Simulation summary

## TaIr in Cmcm
r²SCAN results
bulk modulus: 274 GPa

## orthorhombic CdZn3S2Se2 in #25
HSE06 results
bulk modulus: 64 GPa

## Zr6RuSi2 in P-62m, on the lattice of Zr6RuGa2
r²SCAN results
bulk modulus: 112 GPa

## orthorhombic V11Ir intermetallic in #71
r²SCAN results
bulk modulus: 214 GPa

## trigonal Ti2N2S in #164
MACE-MPA-0 (machine-learned potential) results
bulk modulus: 140 GPa

## tetragonal magnesium silver hafnium selenide (MgAg2HfSe4) in #82
BEEF-vdW results
bulk modulus: 41 GPa

## rhombohedral vanadium titanium tantalum carbide (V2TiTa2C5) in #160
SevenNet-l3i5 (machine-learned potential) results
bulk modulus: 292 GPa

## tetragonal thallium gallium aluminum nitride (Tl2GaAl2N5) in #119
PET-OMat-S+D3(BJ) (machine-learned potential) results
bulk modulus: 148 GPa

## γ-MoC
PBEsol results
bulk modulus: 371 GPa

## cubic molybdenum thallium fluoride (MoTlF6) in #225
MACE-MPA-0 (machine-learned potential) results
bulk modulus: 13 GPa

## rhombohedral lanthanum titanium iron oxide (LaTi2FeO6) in #146
PET-OMat-S (machine-learned potential) results
bulk modulus: 163 GPa

## orthorhombic V2Ni3Pd3 intermetallic in #69
r²SCAN results
bulk modulus: 192 GPa